According to LDA on r2SCAN+rVV10 geometries, a substrate-free HfO₂ film with a thickness of 3 cation layers, cut parallel to the (101) plane of the polar Pca21 crystal (polar c axis, bare surfaces, positive and negative faces defined by the polarization before relaxation) (remark: not checked against measurements; the film left that phase as it relaxed, and what it became depends on the search) has a surface excess energy per unit area relative to the parent crystal, averaged over both sides of 1.890 J m⁻², a relative energy ΔE referenced to monoclinic P21/c bulk of 1479.4 meV per cation and a difference in vacuum energy level, positively poled face minus negatively poled face of 0.00 eV.
At the ωB97M-V//ωB97X-D3(BJ) level, the gas-phase oxidative addition Ru(tmm)(CO)2 + HI → RuH(tmm)I(CO)2 (tmm: trimethylenemethane) shows a singlet-path transmission coefficient κ (Eckart tunneling, highest TS, 100 °C) of 1, a singlet-path transmission coefficient κ (Eckart tunneling, highest TS, 200 °C) of 1, a singlet-path transmission coefficient κ (Eckart tunneling, highest TS, 300 °C) of 1 and a singlet-path transmission coefficient κ (Eckart tunneling, highest TS, 400 °C) of 1.
At the r2SCAN level, an O atom (bonded to 2 In and 1 Ga; 2.87 Å from the defect) at an O vacancy holding one H (charge +1; as H on metal; the missing O was bonded to 1 In, 1 Ga and 1 Zn; nearest metals Ga at 2.0 Å, In at 2.1 Å, Zn at 2.7 Å, In at 3.1 Å and Ga at 3.4 Å) in non-crystalline InGaZnO₄ formed by cooling at 270 kelvin per picosecond (remark: such values missed their lab check; a learned potential made the glass) shows a ¹⁷O NMR quadrupolar coupling parameter C_Q of 5.29 MHz and a quadrupolar asymmetry parameter ηQ of 0.39.
At the transition-state theory on HSE06-D3(BJ)//r2SCAN+rVV10 level, trichloro(cyclopentadienyl)hafnium adsorbed on amorphous Ta2O5 with 4.7 OH per nm² (1.27 nm² cell) (remark: not checked against measurements; includes a surface proton's move; one patch of a glass that a learned potential made; the slab has a lower form) shows an Arrhenius E_des for intact molecular desorption at 250 °C of 2.10 eV, a log10 of the molecular desorption rate constant in s⁻¹ at 150 °C of -6.2, a log10 of the molecular desorption rate constant in s⁻¹ at 250 °C of -1.4, a log10 of the molecular desorption rate constant in s⁻¹ at 350 °C of 1.8 and a log10 of the molecular desorption rate constant in s⁻¹ at 450 °C of 4.1.
At the r2SCAN level, an O atom (neighbours Ga at 1.84 Å (which has 4 O), Zn at 1.93 Å (4 O), In at 2.14 Å (5 O); H at 2.13 Å; 2.13 Å from the defect) at an O vacancy holding two H (charge +1; as two H on metals; the missing O was bonded to 2 In and 2 Zn; nearest metals Zn at 2.0 Å, In at 2.0 Å, Zn at 2.2 Å, In at 2.9 Å and Ga at 3.0 Å) in amorphous InGaZnO_x (In/Ga/Zn molar ratio 1/1/4) (remark: a learned potential made the glass; the structure isn't a minimum in HSE06; this form is never the stable one in HSE06) shows a contact hyperfine parameter for O-17 of -38.6 MHz, a smallest-magnitude ¹⁷O A-tensor principal component of -17.5 MHz, an intermediate-magnitude principal value of the ¹⁷O hyperfine tensor of -17.7 MHz and a largest-magnitude principal value of the ¹⁷O hyperfine tensor of -80.6 MHz.
According to a collision-limit estimate on CCSD(T)//PBE0-D3(BJ), the gas-phase reaction SiMe3(NEt2) → SiMe3 + NEt2 (remark: not checked against measurements) has a maximum possible log10 k∞ at 200 °C, k∞ in s⁻¹ of -24.0, a maximum possible log10 k∞ at 300 °C, k∞ in s⁻¹ of -16.4 and a maximum possible log10 k∞ at 400 °C, k∞ in s⁻¹ of -11.0.
At the optB88-vdW//rev-vdW-DF2 level, the reaction Ni(dmap)2* → Ni(CH3N(CH3)CH2C(CH3)O)(dmap)* + H* on Ni-terminated δ-Ni2Si(100) (axes b < a < c) (dmap: 1-dimethylamino-2-propoxide) (remark: the same calculation in rev-vdW-DF2 missed its lab check; the barrier may be too low, as DFT didn't follow the whole path) shows an activation barrier relative to the adsorbed reactant of 1.28 eV and a transition-state energy referenced to the vapor-phase reactant of -1.53 eV.
According to r2SCAN on r2SCAN+rVV10 geometries, one Ar atom in amorphous phase of GeS₂ (remark: not checked against measurements; a learned potential made the glass) has an E(host + gas) − E(host) − E(free gas) at the most stable site (median of 5 cells) of 0.00 eV.